Computed values

PBEsol+DMFT predicts that a substitutional Cu impurity at the Cr site in WMo₂Cr [No. 216] (1 in every 8 substituted) has a largest paramagnetic-state d-shell local moment at long times of 0.153 μB and a maximum equal-time d-shell moment of 1.939 μB. PBEsol+DMFT predicts that Ti₃VMn₄ [No. 123] has a largest paramagnetic-state d-shell local moment at long times of 0.379 μB and a maximum equal-time d-shell moment of 1.943 μB.